Calculated properties

At the PET-OMat-S (machine-learned potential) level, InAuZrTe3 (space group Cmcm) shows a formation energy of -0.52 eV per atom.
According to DFT-PBEsol, ZrFeNi3Pd (space group R3m) has a net magnetic moment of 0.62 μB per atom.
According to DFT (LDA), the neutral point defect H_i in trigonal barium silicide (space group P-3m1) (27-atom supercell) (remark: doubtful) has a density of states within about 0.4 eV of the Fermi level of 0.288 states/eV per atom.
According to DFT-r2SCAN, the point defect Sn_Ga in Pt2NiGa (space group P4/mmm) (1 of 8 replaced) has a density of states within about 0.4 eV of the Fermi level of 0.512 states/eV per atom, a spin polarisation near the Fermi level of -47.44 % and a largest spin moment on one atom of 0.715 μB.